Computed values

Task: estimate the RPBE result for the asymmetric Σ51 (1 4̄ 0)/(1̄0 2̄ 7) grain boundary (48.9°) in bcc Mo with an interstitial O atom (MLIP stability rank 76/121 (rank 1 most stable), solute coverage 0.81 atoms/nm²) (remark: not checked against measurements; the solute changed the boundary's structure).
Answer: segregation energy from its most stable site in bulk Mo (negative if bound) -1.47 eV